First-principles data

## Ge<sub>3</sub>Si<sub>7</sub> (Cm), uniaxial strain ε = -1.2% along [100]
PET-OMAD-S (machine-learned potential) results
ΔE vs. the undeformed cell: 1.201 meV/atom
axial stress under uniaxial loading (tensile positive): -1.571 GPa